crystal  symmetry  theory  remark  E_mix (ref. LuVO4 and InVO4, both I41/amd) [meV per atom]
tetragonal LuInV2O8  I-4m2  r2SCAN+rVV10  doubtful: the cell and its end members may not have kept one structure  6.355